First-principles data

At the scalar-relativistic PBE0 level, a single gas-phase pair of neutral Nb and Xe atoms (state: lowest found, energy reference: free atoms) (remark: not checked against measurements) shows an interaction energy (1.4 Å apart) of 62.17 eV, an interaction energy (1.5 Å apart) of 42.73 eV, an interaction energy (1.6 Å apart) of 29.46 eV, an interaction energy (1.8 Å apart) of 13.85 eV, an interaction energy (2 Å apart) of 6.229 eV and an interaction energy (2.2 Å apart) of 2.586 eV.
At the rev-vdW-DF2 level, AlBrI<sub>2</sub>(ads) → AlBrI(ads) + I(ads) on Al-terminated Al<sub>3</sub>Ta(110) (remark: this method missed its lab check) shows an activation barrier from the adsorbed reactant of 0.35 eV and an energy of the transition state relative to the gas-phase reactant of -2.25 eV.
According to r2SCAN, an O atom (bonded to 2 Ga and 1 Zn; 2.58 Å from the defect) at an O vacancy (charge +2; the missing O was bonded to 2 In and 1 Ga; nearest metals In at 2.2 Å, Ga at 2.3 Å, Zn at 2.8 Å and In at 3.3 Å) in low-density amorphous InGaZnO<sub>4</sub> (4.75 g/cm³) (remark: such values missed their lab check; a learned potential made the glass; includes a lasting rearrangement of the glass) has a quadrupole coupling C_Q of ¹⁷O of 5.37 MHz and a field-gradient asymmetry η of 0.36.
According to optB88-vdW//rev-vdW-DF2, the reaction Ru(s) + SiH4(g) → RuSi(s) + 2 H2(g) (remark: not checked against measurements) has an electronic reaction energy of -1.15 eV, a reaction free energy with each gas at 1 bar (200 °C) of -1.67 eV, a reaction free energy with each gas at 1 bar (300 °C) of -1.76 eV and a reaction free energy with each gas at 1 bar (400 °C) of -1.87 eV.
According to rev-vdW-DF2, substitutional Ni at a site 1.8 Å below the Cu(100) surface has a height of Ni above the clean surface's top atoms of -1.75 Å, a displacement of Ni from the lattice site of 0.01 Å, a distance from Ni to the nearest Cu of 2.49 Å, a Bader charge of Ni of -0.07 e and a largest displacement of a host atom of 0.02 Å.
According to r2SCAN-D4/SMD//B3LYP-D4, Ge-Si bond breaking by H2O in the water-solvated GeH(GeH<sub>3</sub>)<sub>2</sub>-SiH<sub>3</sub> cluster model of SiGe (microsolvated by 3 additional waters, in pure water, direct adduct-free channel) (remark: this method missed its lab check; in ωB97M-V/SMD it lies below a neighboring minimum, so is no barrier from that side) has a Gibbs energy of the second transition state relative to the separated reactants (2 H transfers, 25 °C) of 173.3 kJ/mol.
At the r2SCAN with HSE06 band edges level, substitutional Sc on the Ce site in fluorite ceria (using elemental reference phases for the atomic chemical potentials) (remark: not checked against measurements) shows a formation energy with Fermi level in mid gap of 2.47 eV and a most stable charge with Fermi level in mid gap of -1 e.
According to a collision-limit estimate on r2SCAN-D4//PBE0-D3(BJ), the gas-phase reaction AuMe3(CO) → AuMe3 + CO (remark: not checked against measurements) has a log10 of an upper bound on the high-pressure rate constant in s⁻¹ (200 °C) of 5.4, a log10 of an upper bound on the high-pressure rate constant in s⁻¹ (300 °C) of 7.6 and a log10 of an upper bound on the high-pressure rate constant in s⁻¹ (400 °C) of 9.2.